First-principles data

Q: What does rev-vdW-DF2 give for an ordered monolayer of the aminosilane C16H37NSi (O-H* + R-SiMe2(NMe2) → O-SiMe2R* + HNMe2, R = dodecyl) on Si(111), with one OH on each top Si atom (2.23 molecules per nm², 2 per cell) (remark: this kind of calculation missed its lab check; such changes were mostly too negative)?
A: The work function change upon coating (vacuum level shift, no band bending) is -0.20 eV.

Task: estimate the rev-vdW-DF2 result for an ordered monolayer of the thiol C11H25NS (R-SH → RS* + H*, R = 11-aminoundecyl, H* on a surface anion) on adsorbate-free rutile-type SnO2(110) (2.33 molecules per nm², 1 per cell) (remark: this kind of calculation missed its lab check; sensitive to the slab's thickness; such changes were mostly too negative).
Answer: work function change upon coating (vacuum level shift, no band bending) -1.83 eV

Q: What does r2SCAN+rVV10 on rev-vdW-DF2 geometries give for an ordered monolayer of the thiol C11H25NS (R-SH → RS* + ½ H2, R = 11-aminoundecyl) on clean cobalt (0001) surface (5.44 molecules per nm², 2 per cell) (remark: this kind of calculation missed its lab check; such changes were mostly too negative)?
A: The change in work function after coating (Δφ) is -1.65 eV.

Q: What does r2SCAN+rVV10 on rev-vdW-DF2 geometries give for an ordered monolayer of the thiol C10H5F17S (R-SH → RS* + ½ H2, R = 1H,1H,2H,2H-perfluorodecyl) on bare ZrN(100) (3.18 molecules per nm², 2 per cell) (remark: this kind of calculation missed its lab check; such changes were mostly too negative)?
A: The change in work function after coating (Δφ) is 2.21 eV.

Task: estimate the optB88-vdW on rev-vdW-DF2 geometries result for an ordered monolayer of the carboxylic acid C12H24O2 (R-COOH → RCOO* + H*, R = undecyl, H* on a surface anion) on unfunctionalized AlN(10-10) (3.24 molecules per nm², 1 per cell) (remark: this kind of calculation missed its lab check; such changes were mostly too negative).
Answer: work function change upon coating (vacuum level shift, no band bending) -1.48 eV

Task: estimate the optB88-vdW on rev-vdW-DF2 geometries result for an ordered monolayer of the amine C8H19N (R-NH2 → RNH2*, R = octyl) on clean aluminum (111) surface (3.63 molecules per nm², 1 per cell) (remark: this kind of calculation missed its lab check; such changes were mostly too negative; noisy by about 0.05 eV; a thicker slab binds a little more weakly).
Answer: change in work function after coating (Δφ) -2.39 eV

Task: estimate the BEEF-vdW on rev-vdW-DF2 geometries result for an ordered monolayer of the carboxylic acid C7H6O2 (R-COOH → RCOO* + ½ H2, R = phenyl) on bare β-Mo2N(001) (3.69 molecules per nm², 2 per cell) (remark: this kind of calculation missed its lab check; r2SCAN+rVV10's magnetism here may be an artefact; such changes were mostly too negative).
Answer: change in work function after coating (Δφ) -0.83 eV

Task: estimate the BEEF-vdW on rev-vdW-DF2 geometries result for an ordered monolayer of the aminosilane C12H29NSi (O-H* + R-SiMe2(NMe2) → O-SiMe2R* + HNMe2, R = octyl) on hydroxylated (-111) surface of monoclinic HfO2, with 2.3 terminal and 2.3 bridging OH per square nanometre (2.29 molecules per nm², 1 per cell) (remark: this kind of calculation missed its lab check; such changes were mostly too negative).
Answer: work function change upon coating (vacuum level shift, no band bending) -0.33 eV

Task: estimate the BEEF-vdW on rev-vdW-DF2 geometries result for an ordered monolayer of C6H6O (R-OH → RO* + ½ H2, R = phenyl) on clean platinum (111) surface (3.75 molecules per nm², 1 per cell) (remark: this kind of calculation missed its lab check; such changes were mostly too negative).
Answer: change in work function after coating (Δφ) -1.84 eV

Task: estimate the r2SCAN+rVV10 on rev-vdW-DF2 geometries result for an ordered monolayer of the carboxylic acid C11H5F17O2 (R-COOH → RCOO* + ½ H2, R = 1H,1H,2H,2H-perfluorodecyl) on bare Nb(110) (2.61 molecules per nm², 1 per cell) (remark: this kind of calculation missed its lab check; such changes were mostly too negative; a carboxylate has bent over, and binds through its carbon too).
Answer: change in work function after coating (Δφ) -0.09 eV

Task: estimate the r2SCAN+rVV10 on rev-vdW-DF2 geometries result for an ordered monolayer of the amine C18H39N (R-NH2 → RNH2*, R = octadecyl) on adsorbate-free rutile-type TiO2(110) (2.61 molecules per nm², 1 per cell) (remark: this kind of calculation missed its lab check; sensitive to the slab's thickness; such changes were mostly too negative).
Answer: work function change upon coating (vacuum level shift, no band bending) -1.88 eV

Task: estimate the optB88-vdW on rev-vdW-DF2 geometries result for an ordered monolayer of the sulfonic acid C6H6O3S (R-SO3H → RSO3* + ½ H2, R = phenyl) on clean tantalum (110) surface (4.35 molecules per nm², 2 per cell) (remark: this kind of calculation missed its lab check; such changes were mostly too negative; noisy by about 0.05 eV; its size may be too small, as electrons may leak into the layer).
Answer: change in work function after coating (Δφ) -3.04 eV

Task: estimate the rev-vdW-DF2 result for an ordered monolayer of the sulfonic acid C18H38O3S (R-SO3H → RSO3* + H*, R = octadecyl, H* on a surface anion) on bare (010) facet of the β polymorph of Ga2O3 (1.46 molecules per nm², 1 per cell) (remark: this kind of calculation missed its lab check; such changes were mostly too negative).
Answer: work function change upon coating (vacuum level shift, no band bending) -0.71 eV

Q: What does BEEF-vdW on rev-vdW-DF2 geometries give for an ordered monolayer of the sulfonic acid C8H18O3S (R-SO3H → RSO3* + ½ H2, R = octyl) on clean nickel (111) surface (3.85 molecules per nm², 1 per cell) (remark: this kind of calculation missed its lab check; such changes were mostly too negative)?
A: The change in work function after coating (Δφ) is -0.22 eV.

Q: What does rev-vdW-DF2 give for an ordered monolayer of the sulfonic acid C4H10O3S (R-SO3H → RSO3* + H*, R = butyl, H* on a surface anion) on unfunctionalized GaN(10-10) (4.06 molecules per nm², 2 per cell) (remark: this kind of calculation missed its lab check; such changes were mostly too negative)?
A: The work function change upon coating (vacuum level shift, no band bending) is -0.59 eV.

Q: What does r2SCAN+rVV10 on rev-vdW-DF2 geometries give for an ordered monolayer of the sulfonic acid C4H10O3S (R-SO3H → RSO3* + ½ H2, R = butyl) on clean copper (100) surface (5.26 molecules per nm², 2 per cell) (remark: this kind of calculation missed its lab check; such changes were mostly too negative)?
A: The change in work function after coating (Δφ) is -0.59 eV.

Task: estimate the rev-vdW-DF2 result for an ordered monolayer of the thiol C6H6S (R-SH → RS* + H*, R = phenyl, H* on a surface anion) on adsorbate-free wurtzite-structure ZnO(10-10) (2.98 molecules per nm², 1 per cell) (remark: this kind of calculation missed its lab check; such changes were mostly too negative).
Answer: work function change upon coating (vacuum level shift, no band bending) -0.68 eV

Q: What does BEEF-vdW on rev-vdW-DF2 geometries give for an ordered monolayer of the sulfonic acid C10H5F17O3S (R-SO3H → RSO3* + H*, R = 1H,1H,2H,2H-perfluorodecyl, H* on a surface anion) on clean α-Al2O3(1-102) surface (2.74 molecules per nm², 2 per cell) (remark: this kind of calculation missed its lab check; such changes were mostly too negative)?
A: The work function change upon coating (vacuum level shift, no band bending) is 0.28 eV.

Task: estimate the r2SCAN+rVV10 on rev-vdW-DF2 geometries result for an ordered monolayer of the alcohol C8H18O (R-OH → RO* + ½ H2, R = octyl) on unfunctionalized NiAl(110) (4.33 molecules per nm², 1 per cell) (remark: this kind of calculation missed its lab check; such changes were mostly too negative).
Answer: change in work function after coating (Δφ) -2.02 eV

Q: What does r2SCAN+rVV10 on rev-vdW-DF2 geometries give for an ordered monolayer of the carboxylic acid C19H38O2 (R-COOH → RCOO* + H*, R = octadecyl, H* on a surface anion) on unfunctionalized RuO2(110) (5.1 molecules per nm², 2 per cell) (remark: this kind of calculation missed its lab check; r2SCAN+rVV10's magnetism here may be an artefact; such changes were mostly too negative; not every molecule is bonded to the surface; protons moved, so the layer isn't quite the equation's product; without spin, though the layer may be magnetic)?
A: The change in work function after coating (Δφ) is -1.11 eV.

Task: estimate the rev-vdW-DF2 result for an ordered monolayer of the alkene C14H12 (Ge-H* + R-CH=CH2 → Ge-CH2CH2R*, R = biphenyl-4-yl) on H:Ge(100)-(2×1) with one Ge–H bond per dimer atom (3.13 molecules per nm², 2 per cell) (remark: this kind of calculation missed its lab check; such changes were mostly too negative).
Answer: work function change upon coating (vacuum level shift, no band bending) -0.54 eV

Q: What does rev-vdW-DF2 give for an ordered monolayer of the amine C12H27N (R-NH2 → RNH2*, R = dodecyl) on bare Pd(111) (3.81 molecules per nm², 1 per cell) (remark: this kind of calculation missed its lab check; r2SCAN+rVV10's magnetism here may be an artefact; such changes were mostly too negative)?
A: The change in work function after coating (Δφ) is -2.75 eV.

Q: What does rev-vdW-DF2 give for an ordered monolayer of the phosphonic acid C18H39O3P (R-PO(OH)2 → RPO3H* + ½ H2, R = octadecyl) on bare Rh(111) (4.02 molecules per nm², 1 per cell) (remark: this kind of calculation missed its lab check; such changes were mostly too negative)?
A: The change in work function after coating (Δφ) is -1.83 eV.

Q: What does optB88-vdW on rev-vdW-DF2 geometries give for an ordered monolayer of the carboxylic acid C5H10O2 (R-COOH → RCOO* + ½ H2, R = butyl) on clean titanium (0001) surface (4.49 molecules per nm², 1 per cell) (remark: this kind of calculation missed its lab check; r2SCAN+rVV10's magnetism here may be an artefact; such changes were mostly too negative; noisy by about 0.05 eV; a carboxylate has bent over, and binds through its carbon too; without spin, though the layer may be magnetic)?
A: The change in work function after coating (Δφ) is -1.38 eV.